First-principles data

1. ruthenium cluster (n = 6) on a bare TiN(100) substrate, energetically preferred 3D or upright adsorption geometry: r²SCAN+rVV10 shortest Ru-Ru internuclear distance in the cluster 2.45 Å, distance to the nearest surface N atom 1.97 Å, net Bader charge of the cluster -1.16 e, net spin magnetisation of the cluster by Hirshfeld partitioning 4.0 μB, metal–support adhesion energy of the whole cluster, with the free cluster held in its adsorbed shape (positive if bound) 12.81 eV
2. oxygen vacancy with 2 incorporated hydrogen atoms near the interface of amorphous Al2O3 on amorphous InGaZnO4, at a depth of 0.2 Å in amorphous InGaZnO4 from interface 1: DFT-HSE06 (remark: one site in one model; a lower structure may be missing; the passivant doesn't stay bonded at the defect; an unsure charge correction; its depth differs with its charge; includes a wider rearrangement of the stack; not checked against measurements) energy gained by binding 2 separate interstitial H atoms from 4.7 Å into a-InGaZnO4 (positive if bound), E_F at the top of the a-InGaZnO4 valence band -1.33 eV, binding energy, positive = bound, referenced to 2 separate H interstitial atoms 4.7 Å into the amorphous InGaZnO4, at E_F = E_mid(a-InGaZnO4) -1.33 eV
3. θ-CuAl2 (I4/mcm), tungsten atom occupying a copper lattice site: DFT-r2SCAN (remark: not checked against measurements) lowest principal elastic dipole moment (positive sign: defect expands the lattice) 6.9 eV, intermediate principal elastic dipole component (sign convention: positive = expansive) 7.6 eV, largest principal value of the elastic dipole tensor (positive for lattice expansion) 7.6 eV
4. GaP (F-43m), Ga-site Y at the (111) ISF, 0 charge state, referenced to the corresponding site in the bulk: r²SCAN (VASP) (remark: not checked against measurements) relative energy of the site with local hexagonal stacking 0.4 Å from the fault midplane on the cation-face side -0.198 eV, E_site (hexagonal stacking, 2.8 Å from the fault midplane toward the anion face) -0.064 eV, E_seg (cubic stacking, 3.6 Å from the fault midplane toward the cation face) -0.137 eV, site energy at 5.9 Å from the fault center toward the anion face (cubic stacking) 0.007 eV, E_seg (cubic stacking, 9.9 Å from the fault midplane toward the cation face) -0.002 eV